formula; system; functional; remark; log10[uptake rate on W(110) / uptake rate on HfO₂] at 250 °C; log10[uptake rate on W(110) / uptake rate on HfO₂] at 400 °C; log10[uptake rate on W(110) / uptake rate on HfO₂] at 550 °C
bare W(110) surface relative to amorphous HfO₂ with 6.7 OH nm⁻²; "initial uptake of MoO2Cl2 after the inhibitor 3-hexyne (100 Pa; a full layer wherever it stays), partial pressure of the precursor: 10 Pa"; transition-state theory on optB88-vdW//r2SCAN+rVV10 (no better than guessing on published processes); "r2SCAN+rVV10 missed its lab check on sticking probabilities; first steps on ideal surfaces, not a film's selectivity; one patch of a glass that a learned potential made; this approach missed its lab check on selectivity; uptake on W(110) is rough"; -4.8; -4.8; -4.6